Within HSEsol, MgPtPdAl (F-43m, No. 216) is found to have a density of states within about 0.2 eV of the Fermi energy of 0.305 states/eV per atom, a mean Fermi velocity ⟨v_F⟩ of 10.72 10⁵ m/s, a polycrystalline shear modulus in the Voigt-Reuss-Hill approximation of 33.47 GPa, a Hill Young's modulus E_H of 93.79 GPa, an elastic stiffness c11 of 166.6 GPa and an elastic stiffness c12 of 153.2 GPa. BaSi2 (P6/mmm, No. 191) ([11-20] axis strained uniaxially by -1%) was studied in PBEsol+SOC, where its density of states within about 0.2 eV of the Fermi energy equals 0.600 states/eV per atom and its mean Fermi velocity ⟨v_F⟩ equals 5.588 10⁵ m/s. NiAgCu2 (I-4m2, No. 119) was studied in r2SCAN+rVV10, where its density of states within about 0.2 eV of the Fermi energy equals 0.451 states/eV per atom, its mean Fermi velocity ⟨v_F⟩ equals 5.986 10⁵ m/s, its orientationally averaged unscreened plasma frequency equals 6.153 eV, its Drude plasma frequency for light polarized in the basal plane equals 6.050 eV, its free-carrier plasma energy in the c direction equals 6.356 eV and its (ρλ)_avg over directions equals 8.566 10⁻¹⁶ Ω m². Within DFT (PBEsol), CuPt4 (I4/m, No. 87) is found to have a density of states within about 0.2 eV of the Fermi energy of 1.262 states/eV per atom, a polycrystalline shear modulus in the Voigt-Reuss-Hill approximation of 71.61 GPa, a Hill Young's modulus E_H of 197.0 GPa, an elastic stiffness c11 of 338.2 GPa, an elastic stiffness c12 of 216.1 GPa and an elastic stiffness c13 of 237.2 GPa.